{"formula": "Ca2ZnGa6(110)", "sg": "C2/m", "case": "t_film = 15.1 Å", "xc": "r²SCAN+D3(BJ)", "remark": "doubtful: it includes the strain energy of another functional's geometry", "surface energy [J/m2]": 1.05}
{"formula": "AgBSe2", "sg": "P1", "case": "substitutional Sb on the Se site (SbSe) (site 2 of 4), site fraction 1/16", "xc": "DFT-PBEsol", "substitution energy [eV]": 2.34}
{"formula": "Nb2CSSe", "sg": "P3m1", "xc": "rVV10", "volume [Å³/atom]": 17.1}
{"formula": "4H-CdBr2", "xc": "GW (G0W0 from r²SCAN)", "calculated smallest direct gap [eV]": 4.762, "measured": "CdBr2 (R-3m): band gap = 4.47 eV"}
{"formula": "Ca5Pt2(001)", "sg": "C2/c", "case": "t_film = 11.2 Å", "xc": "r²SCAN+SOC", "calculated band gap [eV]": 0.00}
{"formula": "Pb2Bi2AsPO10", "sg": "P1", "xc": "BLYP", "remark": "doubtful: it includes the strain energy of another functional's geometry", "energy of mixing from PbBiPO5 and PbBiAsO5 in the P-1 structure [meV/atom]": 3.878}
{"formula": "MgHgZn2Se4", "sg": "I-42m", "case": "substitutional Bi on the Se site (BiSe), site fraction 1/16", "xc": "DFT (r2SCAN)", "remark": "doubtful", "substitution energy [eV]": 2.75}
{"formula": "NiTa2Se6", "sg": "C2/m", "case": "2D sheet, 2 ML", "xc": "r²SCAN+rVV10", "work function [eV]": 5.27}
{"formula": "Cd5ZnSe5Te", "sg": "Pmm2", "case": "substitutional Au on the Cd site (AuCd) (site 5 of 5), site fraction 1/10", "xc": "optB86b-vdW", "remark": "doubtful", "net spin moment of the cell [μB]": 0.350, "largest spin moment on one atom [μB]": 0.084}
{"formula": "Sc2O", "case": "slab model of the (101) surface, with a thickness of about 12 Å", "xc": "DFT-PBEsol", "lattice constant a [Å]": 4.349, "lattice constant b [Å]": 10.53, "mean distance to the nearest neighbour [Å]": 2.149, "height between the outermost atoms [Å]": 10.65}
{"formula": "Pd2CuAl", "sg": "I4/mmm", "xc": "hybrid DFT (HSE06)", "density of states within about 0.2 eV of the Fermi level [states/eV per atom]": 0.188, "mean Fermi velocity [10⁵ m/s]": 12.61}
{"formula": "LaTaN2O", "sg": "P21/m", "case": "substitutional C on the N site (CN) (4-fold site), site fraction 1/12", "xc": "r²SCAN+D3(BJ)", "substitution energy [eV]": 4.20}